| Formula | Space group | System | Theory | Remark | Energy relative to the Cm order with 42% unlike pairs [meV/atom] |
|---|---|---|---|---|---|
| Si3GeC4 | Cm | ordering with Cm symmetry, 38% of pairs unlike | r²SCAN+SOC | doubtful: it includes the strain energy of another functional's geometry | -2.440 |
| W2MoSe3STe2 | P1 | P1 order with 38% unlike pairs | LDA | doubtful: it includes the strain energy of another functional's geometry | -5.404 |